{"formula": "HfZr2SnTe8", "sg": "Cm", "xc": "PBE+D3(BJ)", "ΔH_f [eV/atom]": -0.7}
{"formula": "Pb3S2Se", "sg": "I4/mmm", "case": "(001) plane strained biaxially by +0.8%", "xc": "WC", "calculated bandgap [eV]": 0.4}
{"formula": "Ge3Sn", "sg": "P3m1", "xc": "PBE", "average volume per atom [Å3/atom]": 27}
{"formula": "InBNAs", "sg": "P3m1", "xc": "MACE-MPA-0 (machine-learned potential)", "ΔH_f [eV/atom]": 0.0}